First-principles data

RuCo3Al4 in No. 123 by DFT-HSE06 -> density of states within about 0.2 eV of the Fermi energy 0.151 states/eV per atom
SrTiH4 in No. 166, at a pressure of 8 GPa by DFT-PBEsol -> density of states within about 0.2 eV of the Fermi energy 0.329 states/eV per atom
Al4TaC5 in No. 87 by DFT-r2SCAN -> density of states within about 0.2 eV of the Fermi energy 0.468 states/eV per atom
CoPtPd2Si5 in No. 156, uniaxial strain ε = +3% along [0001] by DFT-HSE06 -> density of states within about 0.2 eV of the Fermi energy 0.257 states/eV per atom, uniaxial stress σ (positive in tension) 3.402 GPa